DFT results

an Hf atom occupying an W site in amorphous Ni55W45 (site average) was studied in RPBE on r²SCAN geometries (remark: the same calculation in r2SCAN missed its lab check; a learned potential made the glass; only 1 site gave a value; sites were chosen for an easy hop of the host's atom), where its ΔQ relative to W self-diffusion (ΔE_m − E_b, vacancy mechanism, E_b > 0 for attraction) equals -0.86 eV.

A Zn atom (bonded to 5 O; to 6 O without the defect; 2.65 Å from the defect) at an O vacancy (charge +2; the missing O was bonded to 2 Ga and 1 Zn; nearest metals Ga at 2.5 Å, Zn at 2.7 Å, Ga at 2.7 Å, Ga at 2.9 Å and Ga at 3.1 Å) in amorphous In-Ga-Zn oxide (In:Ga:Zn = 1:2:1) was studied in HSE06 on r²SCAN geometries (remark: such values missed their lab check; a learned potential made the glass), where its ⁶⁷Zn NQCC (C_Q) equals -20.0 MHz.

the reaction Ni(CH2CHCH2)(Cp)* → Ni(CH2CHCH)(Cp)* + H* on Si-terminated NiSi2(111) precovered with 5.2 CH2CHCH2 per nm² (periodic surface cell of 1.15 square nanometres) was studied in optB88-vdW//rev-vdW-DF2 (remark: the same calculation in rev-vdW-DF2 missed its lab check on clean surfaces' barriers; the surface itself rearranges; the layer rearranges into a lower form than its reference; the layer has a lower arrangement that the search missed; counts from the reactant's rearranged layer; the top may be too high, as its layer is in a higher form than the reactant's; the search may have missed a lower arrangement of the layer), where its activation barrier relative to the adsorbed reactant equals 2.03 eV.

A defect pair of La replacing Zr and N replacing O in zircon-type ZrSiO4 (lowest-energy configuration for each charge state) was studied in HSE (remark: the pair may not be bound; the supercell may bias an open shell's anisotropy; not checked against measurements), where its strain derivative of the defect formation energy, dE_f/dε, for biaxial tension in the (001) plane, q = -1, E_F at the VBM equals -363 meV/%, its minimum ∂E_form/∂ε over orientations, uniaxial tension along [100] with lateral relaxation, charge state -1, Fermi level at E_v equals -189 meV/% and its max ∂E_form/∂ε for [100] uniaxial stress, tension positive, maximum taken over orientations, charge state q = -1, ε_F = VBM equals -158 meV/%.

dissociation of adsorbed WOF4 into WF4* and O* on Si-terminated WSi2(112) (tetragonal phase) bearing 3.2 N(CH3)2 per nm² (periodic surface cell of 1.24 square nanometres) was studied in harmonic transition-state theory on RPBE//rev-vdW-DF2 (remark: the barrier may be too high, as the path starts above the reactants' lowest state; the surface itself rearranges; a lower path, on which other bonds change too, may exist; only an estimate, as no saddle converged; may be too fast, as any rise to the separated fragments isn't counted; further bonds break past the saddle; the reactant is unbound in this method, so this means little), where its log10(k_1/s⁻¹), forward step, T = 200 °C equals -8.9, its log10(k_1/s⁻¹), forward step, T = 300 °C equals -5.5 and its log10(k_1/s⁻¹), forward step, T = 400 °C equals -3.1.

A loss peak (mostly the N-H stretch of hydrogen-bonded NH bonded to two Si; the higher in wavenumber of 2 such) in the infrared difference spectrum (after less before, reacting groups only, field normal to the surface, 20 cm-1 line width) of the step N-H* + N-Hf(NH2)3* → (N)2Hf(NH2)2* + NH3 (earlier: HfCl4 binds at N-H and loses Cl as HCl, then NH3 replaces the grafted group's Cl with NH2, releasing HCl (three times)) on β-Si3N4(0001) functionalized with NH2 at 6.0/nm² and NH at 6.0/nm² (slab model with a cell area of 1.5 nm²) was studied in r²SCAN+rVV10 (remark: not checked against measurements; the product may have lower forms), where its I_IR lost per cell (one line of equal height) equals 17 km/mol.

An In atom (bonded to 6 O and 1 H; to 5 O without the defect; 1.92 Å from the defect) at an O vacancy holding one H (charge +1; as H on metal; the missing O was bonded to 2 In and 2 Zn; nearest metals In at 1.9 Å, Zn at 2.0 Å, Zn at 2.4 Å, In at 2.6 Å and Ga at 3.5 Å) in amorphous In-Ga-Zn-O (In:Ga:Zn = 5:1:3) was studied in HSE06 on r²SCAN geometries (remark: such values missed their lab check, which had only other elements; a learned potential made the glass), where its QCC C_Q for In-115 equals -166 MHz.

the reaction Ru(acac)2(CO)2* → Ru(acac)(CO)2* + acac* on Ru(10-15) (acac: acetylacetonate) was studied in harmonic transition-state theory on RPBE//rev-vdW-DF2 (remark: the barrier may be far too high, as the path may not begin at the reactant's lowest pose; DFT didn't follow the whole path), where its log10(k_1/s⁻¹), forward step, T = 200 °C equals 6.7, its log10(k_1/s⁻¹), forward step, T = 300 °C equals 7.8 and its log10(k_1/s⁻¹), forward step, T = 400 °C equals 8.5.

Within GGA-PBEsol, a 4-atom Nb cluster on bare tetragonal W2N(001), of the β-Mo2N type (lowest heaped or upright form) (remark: the surface is metastable, as it has a lower form) is found to have a shortest intracluster Nb–Nb distance of 2.24 Å, a nearest-neighbor distance to a surface N atom of 2.12 Å, a Q_Bader of the cluster of 1.25 e, a Σm_Hirshfeld over the cluster atoms (spin only) of 0.0 μ_B and a binding energy of the cluster to the surface, relative to the free cluster in the same frozen geometry (positive if bound) of 12.03 eV.

Within PBEsol on rescaled r²SCAN geometries, helium trapped by the nickel vacancy in trinickel aluminide (Ni3Al) (space group Pm-3m) (remark: not checked against measurements; run without spin, though r2SCAN would give the crystal moments) is found to have a common logarithm of the vacancy content per matrix atom that puts half of the He in He–vacancy complexes at 100 °C of -29.0, a common logarithm of the vacancy content per matrix atom that puts half of the He in He–vacancy complexes at 400 °C of -16.0 and a common logarithm of the vacancy content per matrix atom that puts half of the He in He–vacancy complexes at 800 °C of -10.0.

Within r²SCAN+rVV10, a surface Hf atom (bonded to 6 O, and to F of the adsorbate; 1.6 Å below the adsorbate-free surface's top heavy atom) beside reacted WF6 (split into F5H2NW (with NH2 from the slab, on Hf and O) and F (on Hf)) on aminated m-HfO2(001) with 3.8 bridging NH2/nm² and 3.8 bridging OH/nm² (adsorbate coverage of 0.95 per nm²) (remark: the surface is metastable, as it has a lower form; other products may be lower) is found to have a d_min(Hf–O) of 2.01 Å, a longest Hf-O bond distance of 2.23 Å and a Hf–F(ads) bond length of 2.13 Å.

Within rev-vdW-DF2//r²SCAN+rVV10, the etch step (*Ge)GeH2F → *GeF + GeH2(g) (GeH2 leaving) on slab of Ge(111) whose top-layer atoms are each capped with one H (lateral cell size: 1.25 nm²) (remark: r2SCAN+rVV10 missed its lab check on desorption) is found to have a reaction energy E_rxn with the separated products as the final state of 2.17 eV.